[HSEsol] Ta7Cr6 (R-3m): density of states within about 0.4 eV of the Fermi energy = 0.534 states/eV per atom
[r2SCAN meta-GGA] ZrNbW2N4 (P-6m2), neutral nitrogen vacancy (next to 3 W and 3 Zr), 32-atom cell: density of states within about 0.4 eV of the Fermi energy = 0.316 states/eV per atom
[r2SCAN meta-GGA] A15 Nb3Te, niobium-site sodium, 1 in 24: density of states within about 0.4 eV of the Fermi energy = 0.541 states/eV per atom
[r²SCAN+SOC] Ba2ZnSi3 (Fmmm), zinc-site aluminum, 1 in 4: density of states within about 0.4 eV of the Fermi energy = 0.400 states/eV per atom
[MS-PBEl] LaCrOSe2 (C2/m), chromium-site tin (12-fold site), 1 in 6: density of states within about 0.4 eV of the Fermi energy = 0.093 states/eV per atom, near-EF spin polarization = 9.07 %, net spin magnetization integrated over the cell = 14.19 μ_B, largest on-site spin moment = 3.003 μ_B
[HISS] La5Ge2Sb (Fmmm), Pb substituting for Ge (site 2 of 2), 1 in 8: density of states within about 0.4 eV of the Fermi energy = 0.929 states/eV per atom
[r2SCAN meta-GGA] Y2Zr2N3 (P-1): density of states within about 0.4 eV of the Fermi energy = 0.367 states/eV per atom
[HSE12] Mg2Pd5Au5 (C2/m), neutral palladium-on-magnesium antisite, 36-atom cell: density of states within about 0.4 eV of the Fermi energy = 0.232 states/eV per atom
[DFT-LDA] cubic ZrAl3, zirconium-site tantalum, 1 in 8: density of states within about 0.4 eV of the Fermi energy = 0.442 states/eV per atom
[HSE06 hybrid DFT] La8GeP3Te4 (R-3m): density of states within about 0.4 eV of the Fermi energy = 0.300 states/eV per atom
[DFT-LDA] Pt3Ni4Ge4 (P3m1), neutral platinum vacancy (14-fold site), 33-atom cell: density of states within about 0.4 eV of the Fermi energy = 0.497 states/eV per atom
[DFT (PBEsol)] Pt4Pd3Ni (C2/m), neutral nickel-on-palladium antisite (next to 2 Ni, 2 Pd and 8 Pt), 32-atom cell: density of states within about 0.4 eV of the Fermi energy = 1.526 states/eV per atom, near-EF spin polarization = -19.65 %, net spin magnetization integrated over the cell = 8.104 μ_B, largest on-site spin moment = 0.806 μ_B
[OFR2] W2Ir5Pt (Amm2), iridium-site silver (site 2 of 3), 1 in 20: density of states within about 0.4 eV of the Fermi energy = 0.697 states/eV per atom
[r2SCAN meta-GGA] Fe6Pt3PdNi2 (P4/mmm), iron-site cobalt (site 1 of 3), 16.7% Co: density of states within about 0.4 eV of the Fermi energy = 0.719 states/eV per atom, near-EF spin polarization = -60.59 %, net spin magnetization integrated over the cell = 19.92 μ_B, largest on-site spin moment = 3.128 μ_B
[DFT (PBEsol)] Zr3Ti3Sn2Si (P-62m), Hf substituting for Zr, 1 in 9: density of states within about 0.4 eV of the Fermi energy = 0.650 states/eV per atom
[HSE06+D3(BJ)] hexagonal W2N3, nitrogen-site fluorine (6-fold site), 16.7% F: density of states within about 0.4 eV of the Fermi energy = 0.327 states/eV per atom